Calculated properties

- interstitial-type O defect near the boundary of non-crystalline ZrO2 on non-crystalline Al2O3, d = 0.9 Å from interface 1 into a-Al2O3, first shell: 2 Al / 1 Zr (charge +2), 3 Al (charge -2): DFT-HSE06 (remark: one site in one model; shallow levels aren't counted; the defect moves or rebonds away from this site; its depth differs with its charge) stable charge state q at E_F = E_V (amorphous ZrO2) 2 e, q(E_F = E_CBM), a-ZrO2 -2 e
- an O vacancy near the interface of amorphous ZrO2 on amorphous SiO2, 1.2 Å into the amorphous ZrO2 from interface 1: HISS (remark: one site in one model; shallow levels aren't counted; the defect moves or rebonds away from this site; a lower structure may be missing) stable charge state q at E_F = E_V (amorphous ZrO2) 2 e, q(E_F = E_CBM), a-ZrO2 0.00 e